DFT results

We ran r2SCAN+rVV10 on Na3GdBr6 (R-3) (remark: the crystal is unstable) and found that its oxidation limit against Na is 3.51 V, its reduction limit against Na is 1.62 V and its width of the voltage window against Na is 1.89 V.

We ran a search for the voltage window (r2SCAN), in part estimated by learned potentials on RbNaTa2O6 (Fm-3m, no. 225) (metal: Na) and found that its oxidation limit against Na is 3.38 V and its capacity for Na of the first step of oxidation is 32 mAh/g.